Calculated properties

AgTaO(SeO<sub>3</sub>)<sub>2</sub> (#63)
functional: r2SCAN+rVV10
ΔH<sub>f</sub>: -1.5 eV/atom